DFT results

formula & symmetry & system & theory & remark & result \\
\hline
TiO$_2$ (anatase, 8 f.u. cell, 1 Ce in place of Ti) & - & stress-free, space group Cm, the ideal anatase cell's axes a ≤ b & GGA-PBEsol & the same calculation in r2SCAN+rVV10 missed its lab check; functionals give different space groups; the cell is polar, so this may be a frozen ferroelectric's response & soft phonon frequency for polarization along a 38 cm-1; soft phonon frequency for polarization along b 25 cm-1; soft-mode frequency ω$_s$ in the c direction 228 cm-1; fractional soft-mode contribution to ε$_{ion}$ along a 0.75; fraction of the b-axis ionic permittivity due to the soft mode 0.44; fraction of the c-axis ionic permittivity due to the soft mode 0.11 \\
MgIn & P4/mmm & - & PBEsol + Boltzmann transport & the same calculation in r2SCAN missed its lab check & a-axis phonon-limited resistivity at 673 K 11.1 μΩ·cm; ρ$_{ph}$ along the c axis at 673 K 13.8 μΩ·cm; orientationally averaged phonon-limited resistivity at 673 K 11.9 μΩ·cm \\
the reaction cyclo[CH(SiCl2)CHCHCHCH]* → (Cp)* + SiCl2* on Si-terminated TiSi(210) (axes b < c < a) & - & - & harmonic transition-state theory on r²SCAN+rVV10//rev-vdW-DF2 & the same calculation in rev-vdW-DF2 missed its lab check on barriers; the saddle has no imaginary mode on a rigid slab; the saddle is mainly another motion than the bond's breaking & log10 k$_f$(200 °C) in s⁻¹ 7.6; log10 k$_f$(300 °C) in s⁻¹ 8.3; log10 k$_f$(400 °C) in s⁻¹ 8.8; lg(k$_{rev}$/s⁻¹) at 300 °C, site-normalised, unit coverages 6.9 \\
one Ar atom on free-standing graphene with a ten-atom hole (two fused rings) whose 8 rim atoms each carry one H & - & - & transition-state theory on rev-vdW-DF2 on r²SCAN+rVV10 geometries & not checked against measurements; rough, by a factor of ten or more; no tunnelling & log10 of the through-sheet barrier-crossing rate (s⁻¹ per pore, from the gas phase at 1 bar, 25 °C) 2.6; log10 of the through-sheet barrier-crossing rate (s⁻¹ per pore, from the gas phase at 1 bar, 400 °C) 4.8 \\
aqueous Ge(OH)$_3$-SiH$_3$ + F⁻ reaction (Ge–Si cleavage, SiGe cluster model) & - & 3 further explicit waters, etchant at 1 mol/L, associative path & ωB97M-V/C-PCM//B3LYP-D4 & this method missed its lab check & ΔG of the product complex vs. separated reactants (25 °C) -18.3 kJ/mol \\
cubic Cu & #225 & - & RPBE on rescaled r²SCAN geometries & not checked against measurements & bulk Sharvin conductance per unit area in the [100] direction at 300 K 1.05 ×10¹⁵ S/m² \\
Ge:C (Fd-3m, 3.12 at.% substitutional, N_C = 1.4×10²¹ cm⁻³) & - & periodic array of neutral dopants, at the undoped r2SCAN lattice, no spin-orbit coupling, conduction band edge taken at L & r²SCAN & not checked against measurements; the doped cell is a semimetal & CB group velocity divided by that of the pristine host, corrected for supercell folding and taken at the level one electron per impurity atom would reach 0.93; retained spectral weight (unfolded conduction band, at the level for 1 electron/dopant) 75 %; contribution of carbon orbitals to the conduction band at the hypothetical Fermi surface for one electron per dopant 5.7 %; percentage contribution of the replaced atom to the undoped conduction band, at the level it would fill to if each dopant gave one electron 3.1 % \\
Si$_3$N$_4$ glass & - & reaction Si-N + HCl → Si-Cl + H-N of one molecule with one Si-N bond, at one 1.74 Å bond picked for a low transition state, with the attacked Si bonded to 4 N, and the leaving N to 3 Si at angles of 91° and 124° to the bond & PBE0-D3(BJ) on r²SCAN+rVV10 geometries & a learned potential made the glass & calculated band gap E$_g$ at Γ of the pristine host (no molecule present) 5.20 eV \\
wurtzite AlN containing 4.17 at.% dysprosium relative to total cations & - & stress-free, one quasi-random Al46Dy2N48 cell, uniform polarization reversal through the layered hexagonal structure & GGA-PBEsol & the same calculation in r2SCAN+rVV10 missed its lab check; real films switch at far lower fields & theoretical intrinsic coercivity from the steepest slope of the polarization-reversal path, forward 26.5 MV/cm; E$_c$ (intrinsic, max. path slope, backward) 26.5 MV/cm \\
AlHI$_2$* dissociation to AlI$_2$* + H* at the (110) surface of molybdenum & - & - & harmonic transition-state theory on r²SCAN+rVV10//rev-vdW-DF2 & the same calculation in rev-vdW-DF2 missed its lab check on barriers; no saddle, as the path falls straight to the products; a reactant or product has no intact minimum; further bonds break past the saddle & log10 of the reactive uptake coefficient per gas-surface collision at T = 300 °C 0.0 \\
regular-density glassy SiO$_2$ (structure created by bond switching) & - & one triplet O2 molecule & transition-state theory on r²SCAN on r²SCAN+rVV10 geometries & the same calculation in r2SCAN+rVV10 missed its lab check on average over such films; the glass is a bond-switching model; the search can miss sites where the gas takes an electron or reacts; uncertain by an order of magnitude or more; this model of silica is too open, and so too permeable & decadic logarithm of the gas permeability coefficient in mol/(m s Pa), low-concentration limit, 25 °C, median of 5 model cells -27.5; decadic logarithm of the gas permeability coefficient in mol/(m s Pa), low-concentration limit, 200 °C, median of 5 model cells -23.0; decadic logarithm of the gas permeability coefficient in mol/(m s Pa), low-concentration limit, 400 °C, median of 5 model cells -20.7; decadic logarithm of the gas permeability coefficient in mol/(m s Pa), low-concentration limit, 900 °C, median of 5 model cells -18.2 \\
antipolar orthorhombic (Pbca) HfO2 with Pb on 6.25% of the cation sites and compensating vacancies on 3.12% of the O sites & - & stress-free, one quasi-random Hf30Pb2O62 cell & r²SCAN+rVV10 & - & mean net Bader charge of Pb 1.36 e; mean net Bader charge of Hf 2.72 e; mean net Bader charge of O -1.36 e \\
gas-phase ion-pair formation e⁻ + 1,2,4,5-C6H2F4 → C6H2F3⁺ (SMILES Fc1[c]cc(F)c(F)c1) + F⁻ + e⁻ & - & parent molecule: 1,2,4,5-tetrafluorobenzene & r²SCAN-D4//ωB97X-D3(BJ) & not checked against measurements & 0 K thermochemical threshold energy 10.93 eV \\
3C-SiC & F-43m & Ba on Si's site & r²SCAN with HSE06 band edges & - & highest stable charge state 2 e; minimum stable charge q$_{min}$ -1 e \\
Al$_{0.67}$Sc$_{0.33}$N:Ti with compensating cation vacancies, layered hexagonal with the layers fixed flat, cation-site fractions 12.5% Ti and 4.17% vacant & - & stress-free, one quasi-random Al24Sc16Ti6N48 cell & r²SCAN+rVV10 & - & cell volume normalised by the number of cation sites 22.30 Å³; c/a ratio 1.236 \\
the gas-phase ion-pair formation e⁻ + tBuNHNH2 → CH3C(CH2)(CH3)NHNH2⁺ (rearranged) + H⁻ + e⁻ & - & parent molecule: tert-butylhydrazine & PBE0-D3(BJ)//ωB97X-D3(BJ) & not checked against measurements & 0 K thermochemical threshold energy 8.23 eV \\
F-covered amorphous Al$_2$O$_3$ (7.2 F atoms/nm²) & - & top Al atom (originally bonded to 2 O and 2 F) carrying 2 OCH3 (the surface has 2 F fewer), 1.11 nm² cell & r²SCAN+rVV10 & one patch of a glass that a learned potential made; the surface is metastable, as it has a lower form & atomic charge of Al from Bader analysis 2.58 e; total Bader charge of the ligands -1.70 e; outward relaxation of the Al atom 0.30 Å; bond length from the Al atom to its nearest bonded surface atom 1.78 Å; residual coordination number of the Al atom to the surface 2 \\
dissociation of an isolated GeF$_2$Br molecule into GeFBr and F⁻ upon capture of a free electron & - & - & r²SCAN-D4//ωB97X-D3(BJ) & not checked against measurements & 0 K thermochemical threshold energy 0.01 eV \\
polar orthorhombic (Pca21) Hf$_{0.5}$Zr$_{0.5}$O$_2$ with Ga on 6.25% of the cation sites and compensating vacancies on 1.56% of the O sites & - & (001) film at +1% biaxial strain, one quasi-random Hf15Zr15Ga2O63 cell, single domain, axis 1 the long one and 3 along the polarization as counted from fluorite & r²SCAN+rVV10 & not checked against measurements & elastic constant C$_{11}$ 291 GPa; elastic constant C$_{22}$ 377 GPa; elastic constant C$_{33}$ 380 GPa; elastic constant C$_{23}$ 124 GPa; elastic constant C$_{13}$ 91 GPa; elastic constant C$_{12}$ 103 GPa \\
electron-impact ion-pair formation from gas-phase SnHCl giving SnCl⁺ and H⁻ & - & - & B2GP-PLYP-D3(BJ)//ωB97X-D3(BJ) & not checked against measurements & 0 K thermochemical threshold energy 9.04 eV \\
the gas-phase reaction HfCl4 + B(OH)(OSiH3)2 → Hf(OB(OSiH3)2)Cl3 + HCl & - & second reactant: a molecular model of boron's hydroxyl; surface modeled: silica & ωB97M-V//ωB97X-D3(BJ) & not checked against measurements & Gibbs free energy change for the reaction at 100 °C and 1 bar 12.6 kJ/mol; Gibbs free energy change for the reaction at 200 °C and 1 bar 15.1 kJ/mol; Gibbs free energy change for the reaction at 300 °C and 1 bar 17.6 kJ/mol; Gibbs free energy change for the reaction at 400 °C and 1 bar 20.2 kJ/mol \\
H-saturated Si(001)-(2×1) surface & - & reaction GaCH3(g) + H* → GaH(CH3)* (insertion in a surface bond) at a surface Si atom, 2.36 nm² cell & r²SCAN+rVV10 & - & length of the new gallium–silicon bond in the reaction product 2.39 Å; length of the new gallium–hydrogen bond in the reaction product 1.56 Å \\
amorphous InGaZnO$_4$ generated with a cooling rate of 270 K/ps & - & H atom (neighbours In at 1.90 Å (which has 5 O), In at 1.93 Å (4 O); nearest O at 2.42 and 2.45 Å) at interstitial H (charge -1; as H on metal; nearest metals In at 1.9 Å, In at 1.9 Å, Zn at 2.9 Å, Ga at 3.1 Å and Zn at 3.7 Å) & r²SCAN & such values missed their lab check, which had only other elements; a learned potential made the glass; usually not the lowest form at this charge & C_Q (e²qQ/h) of ²H 0.049 MHz; asymmetry parameter of the nuclear quadrupole interaction 0.36 \\
gaseous ZnEtF & - & name: ethylfluorozinc & CCSD(T)//ωB97X-D3(BJ) & not checked against measurements & adiabatic IP 9.87 eV \\
H2S adsorbed on Ir(111), with a quarter layer of O in fcc hollows (2×2) & - & coverage 0.98 per nm², intact & RPBE & not checked against measurements & adsorption energy (negative if bound) -0.67 eV \\
one Ta atom on free-standing monolayer 1T-HfSe2 with one Se vacancy in the upper face & - & where it lands from below & r²SCAN+rVV10 & - & atoms-in-molecules (AIM) charge on Ta 0.60 e; minimum Ta–Se distance 2.45 Å; minimum Ta–Hf distance 2.93 Å \\
bare W(110) & - & reaction [C5H7O2]* + Ru(tmm)(CO)3 → [C5H7O2]Ru(tmm)(CO)2* + CO (Ru(tmm)(CO)3 = tricarbonyl(trimethylenemethane)ruthenium) at a full inhibitor layer of acetylacetone (enol) (bound by Hacac → C5H7O2* + ½ H2; 2.7 per nm²), 1.48 nm² cell & rev-vdW-DF2//r²SCAN+rVV10 & not checked against measurements; a higher saddle may lie on the way; the top may be a constrained point on the way into the layer & ΔE$_{TS}$ (vs. separated reactants) 2.43 eV \\
clean Ru(0001) & - & reaction Ru(chd)(CO)3 → Ru(chd)(CO)2* + CO* (Ru(chd)(CO)3 = tricarbonyl(1,3-cyclohexadiene)ruthenium) at a full inhibitor layer of butanal (bound by butanal → C4H7O* + ½ H2; 3.8 per nm²), 1.57 nm² cell, gas at 10 Pa & transition-state theory on optB88-vdW//r²SCAN+rVV10 & not checked against measurements; a product has no bond to the surface, and might desorb; an unconfirmed saddle; with estimated vibrations & common logarithm of the rate coefficient for the reverse process (per second) at 250 °C -0.7 \\
(11-21) twin interface in WC with the WC-type structure & - & - & r²SCAN & not checked against measurements & work of separation W$_{sep}$ to relaxed, clean crystal surfaces 6.26 J/m²; ideal work of cleavage of the bulk crystal on the GB planes 9.06 J/m² \\
bixbyite In$_2$O$_3$ & #206 & substitutional Pd on the In site ($\mathrm{Pd_{In}}$), in its lowest form at each charge & r²SCAN & not checked against measurements & algebraically smallest eigenvalue of P$_{ij}$, the elastic dipole tensor, in the +1 charge state with E$_F$ at the valence-band edge (positive if the crystal expands) -6.6 eV; intermediate principal value of the elastic dipole tensor (positive = expansive) for charge state +1, Fermi level at the VBM -6.6 eV; largest elastic dipole eigenvalue at charge +1, Fermi energy at the valence-band maximum (positive if the lattice expands) -5.4 eV \\
tetragonal GeSi$_3$ & #115 & substitutional Fe on the Ge site ($\mathrm{Fe_{Ge}}$), an ordered alloy & HSE & this method missed its lab check on levels & ZPL (h⁺ capture at q = -1) 0.60 eV; Franck–Condon relaxation energy on hole trapping by the -1 charge state 0.04 eV; PL peak position for radiative hole capture by the -1 charge state 0.57 eV; 300 K emission peak width (FWHM) for capture of a VBM hole by the -1 charge state 0.10 eV \\
bare Ru(0001) vs. a-SiO$_2$ (4.1 OH/nm²) & - & initial uptake of (1,3-cyclohexadiene)(p-cymene)ruthenium after the inhibitor acetylacetone (enol) (100 Pa; a full layer wherever it stays), precursor at 10 Pa & transition-state theory on optB88-vdW//r²SCAN+rVV10 (no better than guessing on published processes) & r2SCAN+rVV10 missed its lab check on sticking probabilities; first steps on ideal surfaces, not a film's selectivity; one patch of a glass that a learned potential made; the limits are for a further step that takes 1 s or no time; the slab has a lower form; this approach missed its lab check on selectivity; uptake on Ru(0001) is rough; uptake on SiO2 may be too low & lower limit of the common logarithm of the Ru(0001)-to-SiO$_2$ uptake-rate ratio at 150 °C -14.1; lower limit of the common logarithm of the Ru(0001)-to-SiO$_2$ uptake-rate ratio at 250 °C -12.6; lower limit of the common logarithm of the Ru(0001)-to-SiO$_2$ uptake-rate ratio at 350 °C -11.3; upper bound of log_10(r_Ru(0001)/r_SiO$_2$), r = uptake rate, at 150 °C -10.0; upper bound of log_10(r_Ru(0001)/r_SiO$_2$), r = uptake rate, at 250 °C -5.5; upper bound of log_10(r_Ru(0001)/r_SiO$_2$), r = uptake rate, at 350 °C -3.0 \\